Ti at the Ru(0001)/TiN(111) coincidence interface with N-terminated TiN, most stable site, one solute atom per 1.01 nm², matched at 16:13 surface cells, rotated by 13.9°, TiN strained by 0.3% and 0.3% by r²SCAN (remark: an idealized interface, with no sites tried inside the TiN) → distance between the titanium solute and its closest nitrogen neighbor 2.06 Å, distance between the titanium solute and its closest ruthenium neighbor 2.66 Å, Bader charge of solute Ti 1.65 e, volume of the Voronoi polyhedron around the Ti solute 12.3 Å³